Calculated properties

PBEsol gives AlB2-type MgB2 (space group P6/mmm) (at 5 GPa) a lowest zone-center optical phonon frequency (negative if imaginary) of 358.6 cm^-1, a phonon resistivity ρ$_{ph}$ perpendicular to c at T = 300 K of 5.287 micro-ohm cm, a phonon resistivity ρ$_{ph}$ parallel to c at T = 300 K of 4.942 micro-ohm cm, a λ of 0.561 and an electron mean free path (EMFP) at 300 K of 21.58 nm. Experiment gives MgB2 (AlB2 type, P6/mmm) at ambient pressure a resistivity of 8 μΩ cm (273 K) and a resistivity of 10 μΩ cm (300 K, clean sample). Experiment gives MgB2 (P6/mmm) at ambient pressure an electron–phonon coupling constant of 0.9 (by McMillan's formula, from measured Tc and average phonon energy, mu* = 0.1 assumed).